formula; space group; method; theoretical band gap [eV]
orthorhombic OF6C; Cmm2; HSE06+D3; 6.6